Within Stillinger-Weber (force field), rhombohedral ZnCd3S2Te2 (space group No. 160) (+0.5% isotropic strain within the (0001) plane) is found to have a ΔE vs. the undeformed cell of 0.415 meV atom⁻¹ and an average in-plane normal stress (+ tensile, − compressive) of 0.480 GPa.
orthorhombic Al5Sb3Te3 (space group No. 25) (+1% isotropic strain within the (001) plane) was studied in PBEsol, where its ΔE vs. the undeformed cell equals 1.260 meV atom⁻¹ and its average in-plane normal stress (+ tensile, − compressive) equals 0.660 GPa.
Ti4AlN3 (space group P63/mmc) (+5.4% shear strain between [1-100] and [11-20]) was studied in GFN1-xTB (tight binding), where its ΔE vs. the undeformed cell equals 8.967 meV atom⁻¹ and its σ_shear equals 5.239 GPa.
Within PBEsol, MgCdZn2O4 (space group Pm) (-1% biaxial strain in the (010) plane) is found to have a ΔE vs. the undeformed cell of 1.422 meV atom⁻¹ and an average in-plane normal stress (+ tensile, − compressive) of -1.554 GPa.
Within r²SCAN, hexagonal TiSiC2 (space group No. 186) (uniaxial strain ε = -0.75% along [11-20]) is found to have a ΔE vs. the undeformed cell of 0.649 meV atom⁻¹ and a uniaxial tensile stress (negative in compression) of -2.313 GPa.
tetragonal Hg2Cd3S3Te2 (space group No. 119) (uniaxial strain ε = +2.4% along [001]) was studied in SOGGA11, where its ΔE vs. the undeformed cell equals 1.371 meV atom⁻¹ and its uniaxial tensile stress (negative in compression) equals 0.687 GPa.
Ga2Al4P5As (space group Cm) (+3% biaxial strain in the (001) plane, other dimensions held) was studied in PET-OMAD-S+D3(BJ) (machine-learned potential), where its ΔE vs. the undeformed cell equals 20.67 meV atom⁻¹ and its average in-plane normal stress (+ tensile, − compressive) equals 5.155 GPa.
Within r2SCAN+D3(BJ), hexagonal N (space group No. 194) (-2% isotropic strain within the (0001) plane) is found to have a ΔE vs. the undeformed cell of 1.875 meV atom⁻¹ and an average in-plane normal stress (+ tensile, − compressive) of -0.205 GPa.
Within LDA, orthorhombic Ga2BPAs2 (space group No. 44) (+2% isotropic strain within the (001) plane) is found to have a ΔE vs. the undeformed cell of 7.299 meV atom⁻¹ and an average in-plane normal stress (+ tensile, − compressive) of 3.116 GPa.
Within PET-OMAD-S+D3(BJ) (machine-learned potential), monoclinic SbAs5S3Se6 (space group No. 8) (uniaxial strain ε = -3% along [100]) is found to have a ΔE vs. the undeformed cell of 3.834 meV atom⁻¹ and a uniaxial tensile stress (negative in compression) of -1.898 GPa.
orthorhombic PdTl2F3Br (space group No. 38) (sheared by +6.75% between the [001] and [100] axes) was studied in PET-OMAD-S (machine-learned potential), where its ΔE vs. the undeformed cell equals 2.153 meV atom⁻¹ and its σ_shear equals 0.475 GPa.
Within MACE-MPA-0 (machine-learned potential), rhombohedral ZnCd7SeTe7 (space group No. 160) (biaxially strained by +2% in the (0001) plane, cell otherwise fixed) is found to have a ΔE vs. the undeformed cell of 6.790 meV atom⁻¹ and an average in-plane normal stress (+ tensile, − compressive) of 1.489 GPa.